At the HSE06 + Boltzmann transport with a constant mean free path level, Li2Sn5 in P4/mbm (r2SCAN-optimized geometry) (remark: the same calculation in r2SCAN missed its lab check; a component's sign depends on the scattering that is assumed) shows an ordinary RH (B ∥ a, B → 0, 295 K) of 0.143 ×10⁻¹⁰ m³/C, an initial slope dρ_H/dB of the ordinary Hall resistivity at 295 K for B ∥ c (negative if electron-like) of -0.215 ×10⁻¹⁰ m³/C and an orientationally averaged weak-field ordinary Hall coefficient at 295 K of 0.024 ×10⁻¹⁰ m³/C. According to LAK + Boltzmann transport with a constant mean free path, tantalum trisulfide in C2/m (r2SCAN-relaxed structure, b < c < a) (remark: the same calculation in r2SCAN missed its lab check; without dispersion, so weakly bound layers or chains may lie too far apart; the mean Hall coefficient's sign depends on the scattering that is assumed; may not be converged; so anisotropic that a polycrystal's value can lie far from the mean; numerically unsure, as it hardly conducts in one direction) has an orientationally averaged weak-field ordinary Hall coefficient at 295 K of -15.4 ×10⁻¹⁰ m³/C.